SrLa5F17 in Cm, no. 8
functional: r2SCAN
splitting of the top two valence bands: 0.00 eV

K2PdP2S6 in Pnma, no. 62
functional: r2SCAN+rVV10
splitting of the top two valence bands: 0.00 eV